Simulation summary

With r²SCAN, we obtain for a neutral Al vacancy defect (Vac_Al) (site 2 of 4) in Ga2Al4P3As3 (space group Pm) (24-atom simulation cell) a mean radial shift ⟨Δr⟩ of the defect's first neighbours (negative if inward) of -0.043 Å and a maximum change in position of a host atom of 0.157 Å.